Computed values

formula  symmetry  method  result
orthorhombic Ba<sub>3</sub>P<sub>3</sub>Zn  Cmce, #64  r2SCAN+rVV10  nearest neighbours (Zn–P) 2.45 Å; nearest neighbours (Ba–Zn) 3.18 Å; nearest neighbours (Ba–P) 3.20 Å
orthorhombic Co<sub>2</sub>ScZn<sub>10</sub>  Cmcm, #63  r²SCAN  nearest neighbours (Co–Zn) 2.45 Å; nearest neighbours (Zn–Zn) 2.53 Å; nearest neighbours (Sc–Zn) 2.93 Å
rhombohedral Ca<sub>2</sub>O<sub>6</sub>PbZr  R3, #146  r²SCAN  nearest neighbours (Zr–O) 2.05 Å; nearest neighbours (Pb–O) 2.14 Å; nearest neighbours (Ca–O) 2.32 Å
triclinic AgCd<sub>2</sub>CuF<sub>8</sub>  P-1, #2  r²SCAN  nearest neighbours (Cu–F) 1.89 Å; nearest neighbours (Ag–F) 2.08 Å; nearest neighbours (Cd–F) 2.27 Å